Computed values

Crystal & Theory & Remark & Result \\
\hline
interface of Si0.375Ge0.5625Sn0.0625 with Si1−xGex (x = 0.96875) (substrate: Ge(001)) & HSE06 + SOC & - & conduction-band offset (second layer minus the first layer) 0.110 eV; valence-band offset (first layer minus the second layer) -0.152 eV; calculated band gap Eg of the first layer 0.775 eV; calculated band gap Eg of the second layer 0.733 eV \\
interface of LaxY1−xLuO3 (x = 0.5) with LaScO3 (substrate: Ba0.5Sr0.5Zr0.5Sn0.5O3(001)) & a dielectric-dependent hybrid + SOC & this method failed a lab check: barrier for electrons & conduction-band offset (second layer minus the first layer) -0.748 eV \\
interface of In0.5Al0.1875Ga0.3125P with Al0.8125Ga0.1875As0.1875P0.75Sb0.0625 (substrate: GaAs(001)) & HSE06 + SOC & - & conduction-band offset (second layer minus the first layer) -0.374 eV; valence-band offset (first layer minus the second layer) -0.0764 eV; calculated band gap Eg of the first layer 2.16 eV; calculated band gap Eg of the second layer 1.71 eV \\
In0.25Ga0.75As/In0.375Ga0.625As on In0.125Al0.875As(001) & HSE06 + SOC & - & conduction-band offset (second layer minus the first layer) -0.0787 eV; valence-band offset (first layer minus the second layer) -0.0412 eV; calculated band gap Eg of the first layer 0.908 eV; calculated band gap Eg of the second layer 0.788 eV \\
interface of InxGa1−xAs (x = 0.5625) with In0.75Ga0.25As0.5P0.5 (substrate: In0.625Al0.375As(001)) & HSE06 + SOC & - & conduction-band offset (second layer minus the first layer) 0.157 eV; valence-band offset (first layer minus the second layer) 0.192 eV; calculated band gap Eg of the first layer 0.540 eV; calculated band gap Eg of the second layer 0.889 eV \\
interface of Hg0.125Cd0.5625Mg0.3125Se0.25Te0.75 with HgxMg1−xTe (x = 0.0625) (substrate: CdTe(110)) & HSE06 + SOC & - & conduction-band offset (second layer minus the first layer) 1.11 eV; valence-band offset (first layer minus the second layer) 0.360 eV; calculated band gap Eg of the first layer 1.18 eV; calculated band gap Eg of the second layer 2.65 eV \\
interface of La0.5Y0.5Al0.25Sc0.75O3 with KxAg1−xNbO3 (x = 0.5) (substrate: LaAl0.75Sc0.25O3(001)) & a dielectric-dependent hybrid + SOC & this method failed a lab check: barrier for electrons & conduction-band offset (second layer minus the first layer) -3.42 eV \\
interface of AlxGa1−xN (x = 0.5625) with GaN (substrate: In0.125Ga0.875N(0001)) & HSE06 + SOC & - & conduction-band offset (second layer minus the first layer) -0.644 eV; calculated band gap Eg of the first layer 3.96 eV; calculated band gap Eg of the second layer 3.04 eV \\
interface of GaAs1−xSbx (x = 0.1875) with AlxGa1−xAs (x = 0.75) (substrate: GaAs(001)) & HSE06 + SOC & - & conduction-band offset (second layer minus the first layer) 0.227 eV; valence-band offset (first layer minus the second layer) 0.745 eV; calculated band gap Eg of the first layer 0.989 eV; calculated band gap Eg of the second layer 1.96 eV \\
interface of ZnxCd1−xSe (x = 0.125) with Cd0.375Mg0.625S0.3125Se0.6875 (substrate: Zn0.25Cd0.75Se(001)) & HSE06 + SOC & - & conduction-band offset (second layer minus the first layer) 0.666 eV; valence-band offset (first layer minus the second layer) 0.594 eV; calculated band gap Eg of the first layer 1.44 eV; calculated band gap Eg of the second layer 2.70 eV \\
interface of AlAs1−xPx (x = 0.0625) with AlP (substrate: AlAs0.1875P0.8125(001)) & HSE06 + SOC & - & conduction-band offset (second layer minus the first layer) -0.180 eV; valence-band offset (first layer minus the second layer) 0.614 eV; calculated band gap Eg of the first layer 1.75 eV; calculated band gap Eg of the second layer 2.18 eV \\
interface of In0.1875Al0.75Ga0.0625As0.1875P0.8125 with GaAs1−xPx (x = 0.1875) (substrate: GaAs(001)) & HSE06 + SOC & - & conduction-band offset (second layer minus the first layer) 0.152 eV; valence-band offset (first layer minus the second layer) -0.705 eV; calculated band gap Eg of the first layer 2.01 eV; calculated band gap Eg of the second layer 1.46 eV \\
interface of In0.4375Ga0.5625As0.875P0.125 with Al0.9375Ga0.0625As0.25P0.75 (substrate: GaAs(001)) & HSE06 + SOC & - & conduction-band offset (second layer minus the first layer) 0.0856 eV; valence-band offset (first layer minus the second layer) 0.857 eV; calculated band gap Eg of the first layer 0.922 eV; calculated band gap Eg of the second layer 1.86 eV \\
interface of GaAs1−xPx (x = 0.625) with InxGa1−xAs (x = 0.25) (substrate: GaAs(001)) & HSE06 + SOC & - & conduction-band offset (second layer minus the first layer) -0.456 eV; valence-band offset (first layer minus the second layer) -0.276 eV; calculated band gap Eg of the first layer 1.68 eV; calculated band gap Eg of the second layer 0.950 eV \\
interface of Al0.25Ga0.75As0.375P0.625 with AlxGa1−xAs (x = 0.875) (substrate: GaAs(001)) & HSE06 + SOC & - & conduction-band offset (second layer minus the first layer) -0.00117 eV; valence-band offset (first layer minus the second layer) 0.190 eV; calculated band gap Eg of the first layer 1.78 eV; calculated band gap Eg of the second layer 1.96 eV \\
interface of AlP1−xSbx (x = 0.9375) with AlxGa1−xSb (x = 0.3125) (substrate: GaSb(001)) & HSE06 + SOC & - & conduction-band offset (second layer minus the first layer) -0.145 eV; valence-band offset (first layer minus the second layer) -0.362 eV; calculated band gap Eg of the first layer 1.49 eV; calculated band gap Eg of the second layer 0.984 eV \\
interface of KNbO3 with KSbO3 (substrate: SrTiO3(001)) & a dielectric-dependent hybrid + SOC & this method failed a lab check: barrier for electrons & conduction-band offset (second layer minus the first layer) -1.92 eV \\
interface of In0.25Al0.1875Ga0.5625As with AlAs1−xSbx (x = 0.25) (substrate: GaAs(001)) & HSE06 + SOC & - & conduction-band offset (second layer minus the first layer) 0.0784 eV; valence-band offset (first layer minus the second layer) 0.0629 eV; calculated band gap Eg of the first layer 1.26 eV; calculated band gap Eg of the second layer 1.41 eV \\
interface of GaAs with Al0.875Ga0.125As0.875Sb0.125 (substrate: GaAs(001)) & HSE06 + SOC & - & conduction-band offset (second layer minus the first layer) 0.0809 eV; valence-band offset (first layer minus the second layer) 0.236 eV; calculated band gap Eg of the first layer 1.30 eV; calculated band gap Eg of the second layer 1.62 eV \\
interface of β-Al0.5In0.25Ga1.25O3 with β-AlxIn1−xGaO3 (x = 0.5) (substrate: β-Ga2O3(010)) & a dielectric-dependent hybrid + SOC & - & conduction-band offset (second layer minus the first layer) -0.346 eV; calculated band gap Eg of the first layer 5.17 eV; calculated band gap Eg of the second layer 4.69 eV \\
interface of InxAl1−xP (x = 0.5) with AlAs1−xSbx (x = 0.0625) (substrate: GaAs(001)) & HSE06 + SOC & - & conduction-band offset (second layer minus the first layer) -0.0272 eV; valence-band offset (first layer minus the second layer) -0.394 eV; calculated band gap Eg of the first layer 2.20 eV; calculated band gap Eg of the second layer 1.78 eV \\
interface of CdSe with CdTe (substrate: CdSe0.5Te0.5(001)) & HSE06 + SOC & - & conduction-band offset (second layer minus the first layer) 0.669 eV; valence-band offset (first layer minus the second layer) -0.679 eV; calculated band gap Eg of the first layer 1.24 eV; calculated band gap Eg of the second layer 1.23 eV \\
interface of Zn0.625Cd0.375S0.5625Se0.4375 with AlAs1−xPx (x = 0.3125) (substrate: GaAs(110)) & HSE06 + SOC & this method failed a lab check: barrier for electrons & conduction-band offset (second layer minus the first layer) 0.376 eV \\
interface of In0.3125Al0.125Ga0.5625As with In0.4375Al0.5Ga0.0625P (substrate: In0.375Al0.625As(001)) & HSE06 + SOC & - & conduction-band offset (second layer minus the first layer) 0.351 eV; valence-band offset (first layer minus the second layer) 0.539 eV; calculated band gap Eg of the first layer 0.946 eV; calculated band gap Eg of the second layer 1.84 eV \\